Simulation summary

r2SCAN+rVV10 run on Tl2Sn2S3 (I213) finished: net magnetic moment μ = 0.00 μB per atom
r2SCAN+rVV10 run on RbNaHfTeO6 (F-43m) finished: net magnetic moment μ = 0.00 μB per atom
r²SCAN run on Mn3FeGe3 (P-31m) (remark: the magnetic order is undecided) finished: net magnetic moment μ = 1.71 μB per atom
r²SCAN run on Eu2Y2Se5 (C2/c) finished: net magnetic moment μ = 1.56 μB per atom
r2SCAN+rVV10 run on GeTa2O7 (Ibam) finished: net magnetic moment μ = 0.00 μB per atom
r2SCAN+rVV10 run on orthorhombic MgGeN2 finished: net magnetic moment μ = 0.00 μB per atom
r2SCAN+U run on NiCo2F8 (P1) finished: net magnetic moment μ = 0.00 μB per atom
r2SCAN+rVV10 run on Ga3SbAs2 (Cmc2_1) finished: net magnetic moment μ = 0.00 μB per atom